Computed values

Within HSE06, hexagonal AsPdSr (space group P63/mmc, hexagonal) is found to have a density of electronic states g(E) within roughly 0.2 eV on either side of the Fermi level of 0.375 states/eV per atom.
Within GW (G₀W₀@r2SCAN), a Vac(O) (q = 0) center (site 2 of 3) in orthorhombic O5V2 (space group Fdd2, orthorhombic) (28-atom cell) (remark: doubtful) is found to have a calculated widest band gap in the vicinity of the Fermi level of 3.100 eV. In experiments on undoped O5V2 (orthorhombic, Pmmn), the band gap is 2.24 eV (semiconducting state, below transition temperature).